Simulation summary

[PBE+D3(BJ)] NbSnS2Se2 [P2/m, monoclinic], ultrathin sheet, 1 layer thick (remark: doubtful: the cell's symmetry or starting geometry may have kept it from a lower structure): near-Fermi-level density of states (DOS, window half-width ≈ 0.2 eV) = 0.469 states/eV per atom
[PBEsol] ZrTiSi4(110) surface [F222, orthorhombic], slab thickness = 4.3 Å: near-Fermi-level density of states (DOS, window half-width ≈ 0.2 eV) = 0.449 states/eV per atom